Computed values

According to DFT (r2SCAN), a neutral vanadium vacancy in TiV2 (Fd-3m) (24-atom supercell, Ti-rich conditions) has a defect formation energy of 0.89 eV. According to DFT (r2SCAN), Cu at the Cr position in Nb6MoCr (I4/mmm) (1-in-4 replacement) has a substitution energy of -0.19 eV. According to r2SCAN+rVV10, the (010) Pb4SnSe2Te3 surface (Cm) (8.9 Å thick) (remark: doubtful: it includes the strain energy of another functional's geometry) has a surface energy of 0.40 J/m². At the r2SCAN+D3(BJ)-ATM level, the (11-20) rhombohedral V2O3 surface (7.2 Å thick) (remark: doubtful: it includes the strain energy of another functional's geometry) shows a surface energy of 1.77 J/m². According to DFT (LDA), YScZnIn (F-43m) has a density of states within about 0.4 eV of the Fermi level of 0.746 states/eV per atom. According to DFT (r2SCAN), a neutral Cs vacancy in CsGdS2 (P63/mmc) (supercell size: 32 atoms) has a net spin moment of the cell of 55 μB and a largest spin moment on one atom of 7.000 μB. At the DFT (PBEsol) level, the (100) CsCuBr3 surface (I4/mmm) (7.3 Å thick) shows an electron affinity of 5.53 eV. According to DFT (r2SCAN), a neutral Ge vacancy (next to 2 Ge, 1 Si and 1 Sn) in Sn4Ge3Si9 (Pm) (supercell size: 32 atoms) has a mean outward shift of the defect site's first shell of neighbours of -0.471 Å and a largest shift of a host atom of 1.948 Å. According to hybrid DFT (HSE06), the (110) Sc5As4Se surface (I4/m) (6.0 Å thick) has a calculated band gap of 0.00 eV. According to SevenNet-0+D3(BJ) (machine-learned potential), Sb at the S position (site 2 of 2) in 4H-ZnS (P63mc) (1-in-16 replacement) has a substitution energy of 2.95 eV. At the HISS level, Ba2AgB2O6 (C2/m) shows a density of states within about 0.4 eV of the Fermi level of 0.090 states/eV per atom. At the r2SCAN+D3(BJ) level, Ga at the Ti position in ZrTiSe3Te (P3m1) (1-in-4 replacement) shows a lattice constant a of 3.738 Å, a lattice constant c of 12.63 Å, a mean distance from the doped site to its 6 nearest neighbours of 2.721 Å and a change in volume per atom of 1.481 %. According to optPBE-vdW, the (11-20) RbZnP surface (P63/mmc) (4.1 Å thick) has a calculated band gap of 0.84 eV. According to DFT (PBEsol), a (11-20) film of TaTiSi2 (approximately 7 Å thick, {110} in cubic notation, with aluminum replacing the outermost silicon) has a work function of 3.74 eV. According to DFT (PBEsol), the (100) TaNb7 surface (I4/mmm) (9.2 Å thick) has a density of states within about 0.2 eV of the Fermi level of 1.290 states/eV per atom. At the PBEsol+U level, NiAl2O4 (I41/amd) shows a density of states within about 0.4 eV of the Fermi level of 0.428 states/eV per atom, a spin polarisation near the Fermi level of -100 % and a largest spin moment on one atom of 1.708 μB. At the SOGGA level, the (110) surface of PrCrO4 (I41/amd) (5.1 Å film) shows a work function of 4.55 eV. According to WC, PdAuCu2In4Sn8 (C2/m) has a calculated band gap of 0.00 eV. According to PET-OMAD-S (machine-learned potential), VWIrRh5 (Amm2) has a shear modulus (Hill average) of 145.7 GPa, a Young's modulus (Hill average) of 374.5 GPa, a highest zone-centre vibration of the computed cell of 257.8 cm⁻¹, an energy of mixing from W2IrRh5 and V2IrRh5 in the Amm2 structure of -5.672 meV/atom, a Poisson's ratio (Hill average) of 0.286 and a longitudinal speed of sound in a polycrystal of 5.811 km/s. According to DFT (PBEsol), a neutral vanadium antisite on the Ir site in V6IrGa (Pm-3) (vs. pure elements, 32 atoms/cell) has a defect formation energy of 1.85 eV. According to PET-OMat-S+D3(BJ) (machine-learned potential), RhPCl2 (P3m1) has a shear modulus (Hill average) of 12.14 GPa, a Young's modulus (Hill average) of 32.37 GPa, an elastic constant C11 of 100.5 GPa, an elastic constant C12 of 42.76 GPa, an elastic constant C13 of 9.42 GPa and an elastic constant C33 of 30.52 GPa. At the PET-OMAD-S (machine-learned potential) level, the (100) surface of HfRhAl (Pnma) (12.6 Å film) shows a surface energy of 1.95 J/m². At the DFT (LDA) level, a neutral B-on-Ga antisite (site 1 of 4) in Ga4BAs3Sb2 (R3m) (40-atom cell, from the pure elements) (remark: doubtful: it includes the strain energy of another functional's geometry) shows a defect formation energy of 2.06 eV. At the DFT (r2SCAN) level, Ti3AuAl2 (P4/mmm) shows a density of states within about 0.2 eV of the Fermi level of 0.874 states/eV per atom. According to DFT (PBEsol), a neutral Sn-on-Mg antisite in Mg2RuSn (P63/mmc) (32-atom cell, from the pure elements) has a defect formation energy of -0.34 eV. At the DFT (r2SCAN) level, a neutral Sc antisite on the Hf site (site 1 of 2) in Sc3InHf2N6 (Pm) (vs. pure elements, 24 atoms/cell) (remark: doubtful) shows a defect formation energy of -0.73 eV. According to DFT (PBEsol), V2HfTa2C5 (R3m) has a density of states within about 0.4 eV of the Fermi level of 0.371 states/eV per atom. At the DFT (r2SCAN) level, CaMn2NAs (Cmcm) shows a largest spin moment on one atom of 3.309 μB. According to MACE-MPA-0 (machine-learned potential), Ni2GeSi (Pmc21) has a bulk modulus of 148 GPa. At the PET-OMAD-S (machine-learned potential) level, Zr3Ti5N8 (R-3m) shows an elastic constant C44 of 183.5 GPa and a Poisson's ratio (Hill average) of 0.262. According to mBEEF, the (001) Pt5Ni4 surface (C2/m) (7.6 Å thick) has a work function of 4.84 eV. At the PET-OMat-S (machine-learned potential) level, Pd2CoCuIn8 (I4/mmm) shows a volume of 21.6 Å³ per atom.